When a two-dimensional structure of GeBiGaTe4 [R3m, #160] (2 layers) is calculated with rev-vdW-DF2 (remark: doubtful), the work function φ is 4.87 eV.